DFT results

## orthorhombic Sr2TbAlSe5 in Cmc2_1, fluorine dopant on a selenium site, 4a (0, 0.5, 0.91), allowed μi giving the lowest defect ΔHf
r2SCAN+rVV10 with HSE06 band edges results
ΔEf(q = +1) with the Fermi energy at the VBM: -0.79 eV
ΔEf(q = 0) with the Fermi energy at the VBM: 1.63 eV
ΔEf(q = -1) with the Fermi energy at the VBM: 4.29 eV